Simulation summary

* MnNbWO6 [P42nm]: DFT (PBE) maximum local magnetic moment 3.55 Bohr magnetons, saturation magnetisation μ_0M_s 0.00 T, energy advantage of parallel spin alignment over the best alternative arrangement -8.8 meV per magnetic atom
* PaPtGa [P-62m]: r2SCAN meta-GGA mass density 13.86 g/cm^3, formation energy ΔEcp relative to the most competing phases -60 meV atom⁻¹, cohesive energy per atom 5.89 eV per atom, density of states at the Fermi energy 0.86 per eV per atom
* CsPb2I4Cl [I4/mcm]: r2SCAN+rVV10 mean atomic volume 38.0 Å³ per atom
* Na₂Fe₂OS₂ [I4/mmm]: r2SCAN+rVV10 mean atomic volume 15.9 Å³ per atom
* Zr6RuCdZn [P-6]: r2SCAN meta-GGA mass density 7.28 g/cm^3, cohesive energy per atom 4.99 eV per atom, density of states at the Fermi energy 1.15 per eV per atom
* CsNiPO₄ [P-1]: r2SCAN meta-GGA maximum local magnetic moment 1.63 Bohr magnetons, saturation magnetisation μ_0M_s 0.00 T, energy advantage of parallel spin alignment over the best alternative arrangement -1 meV per magnetic atom
* K₄Au₅Sn [Cm], ISPIN = 1: r2SCAN meta-GGA mean atomic volume 28.6 Å³ per atom
* TiO2 [P63/mmc]: DFT (PBE) total magnetic moment per atom 0.00 μB/atom
* ZnIn₂SnSb₄ [I-42m]: r2SCAN+rVV10 mean atomic volume 32.9 Å³ per atom
* wurtzite-derived MnGeN₂: r2SCAN+rVV10 total magnetic moment per atom 0.00 μB/atom
* LiCuFe₂TeS₃ [P222₁]: PBE, unrelaxed mean altermagnetic band splitting calculated with PBE 0.070 eV, PBE maximum altermagnetic splitting ΔE_max 0.33 eV, maximum spin polarization of the current over all directions (PBE) 7 %, maximum local magnetic moment (PBE) 3.07 Bohr magnetons
* PdHg4 [Im-3m], no spin: r2SCAN+rVV10 formation energy per atom -0.12 eV per atom